r²SCAN gives IrSi2 in Fm-3m a lowest optical phonon at the zone centre (negative if imaginary) of 271.2 cm⁻¹. GFN1-xTB (tight binding) gives rhombohedral Ga4NPAs2 in R3m, no. 160 a volume of 20.8 Å³/atom. PBEsol+U gives monoclinic MnSi2O5 in C2/c, no. 15 (without spin polarization) (remark: doubtful: it includes the strain energy of another functional's geometry) an energy relative to the ferromagnetic start of 4317 meV per Mn atom. GGA-PBEsol gives hexagonal mercury selenide in P63mc, no. 186 (at the lattice parameters of HgS) a mean distance to the nearest neighbour of 2.549 Å and a mean distance from the Se site to its 4 nearest neighbours of 2.550 Å.